Simulation summary

Crystal & Case & Theory & Aluminum-27 nuclear quadrupole coupling eQV_zz/h [MHz] & net spin within the atom's Voronoi cell [electrons] \\
\hline
AlN & complex formed by Si on the Al site and O on the N site, charge -1, spin 1/2, about Cs symmetry, nucleus: Al with 4 N at 1.87 to 1.91 Å, 5.13 Å from the atom with the most spin, mean of 2 alike & PBEsol on HSE06 geometries & 3.11 & 0.007 \\